Simulation summary

Within HSE06 with spin-orbit coupling, AsNb2Rb3Se11 [Cc] (at the r2SCAN+rVV10 geometry) is found to have a calculated least direct gap of 1.99 eV.